{"formula": "Mn substituting for Cu at the (211) twin boundary in θ-CuAl2", "case": "2.71 solute atoms per nm²", "xc": "r2SCAN + Landauer transport", "remark": "this method missed its lab check on pure metals' clean boundaries; may include another fault beside the boundary; what a magnetic solute adds depends strongly on the functional; the functionals differ on the solute's moment; may not be converged", "spin-up RA product [fΩ m²]": 2.08, "spin-resolved specific resistance (spin down) [fΩ m²]": 2.27}
{"formula": "an O vacancy in amorphous In-Ga-Zn oxide (In:Ga:Zn = 3:1:1)", "case": "168-atom sample no. 7", "xc": "HSE06 + transition-state theory with r2SCAN prefactors", "remark": "a learned potential made the glass; not checked against measurements; the highest saddle's energy is only estimated; corrected for the glass's own relaxation", "E_a from an Arrhenius fit of the defect diffusivity over 100–400 °C, charge state +2 [eV]": 0.80, "log10 of the diffusion pre-exponential factor D_0 in cm²/s, charge state +2, 100 to 400 °C": -2.0}
{"formula": "AcBbA BcCaB → AcBbA CaAbC sliding pathway of bilayer α-In2Se3 with its four-coordinate sides face to face", "case": "stacking listed bottom to top, anions in uppercase", "xc": "rev-vdW-DF2", "remark": "the same calculation in r2SCAN+rVV10 missed its lab check; a layer's own planes slip at some shifts, so it may keep its form only by symmetry; sensitive to the choice of valence shells", "shear domain-wall width w from the Frenkel-Kontorova (FK) model [nm]": 3.48}
{"formula": "beta-SiC", "case": "Co dopant on a C site", "xc": "HSE", "remark": "this method missed its lab check on levels", "ZPL energy for electron capture by the +2 charge state [eV]": 1.48, "Franck–Condon shift for electron capture at charge +2 [eV]": 0.37, "mean phonon energy E_ph for capture of an electron by the +2 charge state [meV]": 75, "lower bound on the HR factor for electron capture at charge +2": 4.9, "classical CC-diagram barrier to nonradiative electron trapping by a defect of charge +2 [eV]": 0.83, "PL peak position for radiative electron capture by the +2 charge state [eV]": 1.11}
{"formula": "single Pt atom on defective monolayer h-BN (divacancy, free-standing)", "xc": "r2SCAN+rVV10", "remark": "this method missed its lab check", "adsorption energy at the most stable site, relative to the isolated atom (positive = bound) [eV]": 8.55, "ΔE_TS for atom permeation, referenced to the gas-phase atom [eV]": -8.15, "ΔE at the most stable site vs. bulk Pt [eV]": -2.44, "transition-state energy for passing through the sheet, relative to bulk Pt [eV]": -2.04, "energy relative to an adatom on the pristine sheet at its deepest site [eV]": -6.85, "energy of the penetration transition state referenced to the adatom on the pristine sheet [eV]": -6.45}
{"formula": "wurtzite GaN", "case": "N interstitial, charge +2, spin 1/2, about C1 symmetry, nucleus: Ga with 4 N at 1.91 to 1.96 Å, 4.64 Å from the atom with the most spin", "xc": "HSE", "remark": "the isotropic part lacks core polarization", "gallium-69 contact hyperfine constant [MHz]": 9.94, "dipolar hyperfine coupling T(⁶⁹Ga) (A∥ = A_iso + 2T) [MHz]": 1.38}
{"formula": "a-TiO2 slab with 4.1 surface OH per nm²", "case": "tetrakis(dimethylamido)hafnium adsorbed on a full inhibitor layer of butanethiol (bound by BuSH + OH* → C4H9S* + H2O; 2.7 per nm²), less one molecule per cell,, 1.46 nm² supercell", "xc": "transition-state theory on HSE06-D3(BJ)//r2SCAN+rVV10", "remark": "not checked against measurements; one patch of a glass that a learned potential made; with estimated vibrations", "activation energy of non-dissociative desorption at 250 °C (Arrhenius) [eV]": 1.92, "log10(k_des/s⁻¹) for molecular desorption at 150 °C": 0.1, "log10(k_des/s⁻¹) for molecular desorption at 250 °C": 4.5, "log10(k_des/s⁻¹) for molecular desorption at 350 °C": 7.4}
{"formula": "O site occupied by F in a stack of amorphous SiO2 between two Mo(110) contacts with an extra 1.8 O per nm²", "case": "2-fold Si-coordinated site in a-SiO2, 9.1 Å from the electrode's outermost plane at interface 1, 8.9×10¹³ cm⁻²", "xc": "r²SCAN", "remark": "one site in one model; another charge is nearly as low", "formal charge state of the defect at the electrode's E_F [e]": 0.00, "number of electrons the electrode gains from the defect, from Bader analysis": -0.03, "Q_Bader(F) [e]": -0.87, "minimum bond length at the F atom (F–Si bond) [Å]": 1.57}
{"formula": "hydroxyl-covered monoclinic HfO2(-111) with OH densities of 2.3 nm⁻² (terminal) and 2.3 nm⁻² (bridging)", "case": "surface Hf atom (bonded to 6 O, and to C of the adsorbate; 1.6 Å below the adsorbate-free surface's top heavy atom) beside intact adsorbed pyrrole, adsorbate coverage of 0.76 per nm²", "xc": "r2SCAN on r2SCAN+rVV10 geometries", "Hf Bader charge (ground state) [e]": 2.63, "Bader charge on Hf in the core-hole state, including the charge of the hole [e]": 2.73}
{"formula": "isolated system of one neutral niobium atom and one neutral thallium atom", "case": "lowest state found, positive when the dipole vector (− to +) points toward Tl", "xc": "scalar-relativistic r2SCAN", "dipole moment at a separation of 2.4 Å [D]": -0.91, "dipole moment at a separation of 2.6 Å [D]": -0.79}
{"formula": "(111)-oriented silicon in which every top surface atom carries one H atom", "case": "etch step (*Si)GeF3 + HCl(g) → *SiH + GeClF3(g) (HCl breaking the last Ge-Si back bond), 1.15 nm² surface cell", "xc": "transition-state theory on HSE06-D3(BJ)//r2SCAN+rVV10 with a CCSD(T) cluster correction", "remark": "r2SCAN+rVV10 missed its lab check on barriers; a lower path may exist", "base-10 logarithm of the reaction rate in s⁻¹ per unoccupied site, starting from the gaseous reactant at 1 Torr and 25 °C": -33.4, "base-10 logarithm of the reaction rate in s⁻¹ per unoccupied site, starting from the gaseous reactant at 1 Torr and 250 °C": -18.0, "base-10 logarithm of the reaction rate in s⁻¹ per unoccupied site, starting from the gaseous reactant at 1 Torr and 600 °C": -9.6, "log₁₀ of the surface reaction rate constant k (s⁻¹) from the adsorbed state at 25 °C": -27.8, "log₁₀ of the surface reaction rate constant k (s⁻¹) from the adsorbed state at 250 °C": -10.9}
{"formula": "O vacancy near the interfaces of HfO2 over SiO2 on Si(001)", "case": "0.3 Å into the Si from interface 1, the upper (001) face of Si against SiO2, total charge 0, reaction: Si-Si + HF → Si-F + H-Si", "xc": "HISS", "remark": "one path at one site in one model; more than one step, with one saddle converged; not checked against measurements", "energy of the transition state with respect to the neutral site plus free HF [eV]": 1.74}